Simulation summary

With HSE06, we obtain for vacant O site near the boundary between non-crystalline La2O3 and non-crystalline HfO2 (4.3 Å deep in the a-HfO2 layer measured from interface 1, bonded to 3 Hf) (remark: one site in one model; a nearby site is lower; a lower state of another sort isn't counted; includes a wider rearrangement of the stack; a lower structure may be missing; this method missed its lab check; includes rebonding) a vertical level above valence band of amorphous La2O3 (charge +2 to +1) of 4.14 eV, a relaxation energy after the vertical transition (charge +2 to +1) of 1.63 eV, a vertical level above valence band of amorphous La2O3 (charge +1 to +2) of 1.47 eV, a relaxation energy after the vertical transition (charge +1 to +2) of 1.04 eV and a mass-weighted displacement ΔQ between the charge states (+2/+1) of 22.3 amu^½ Å.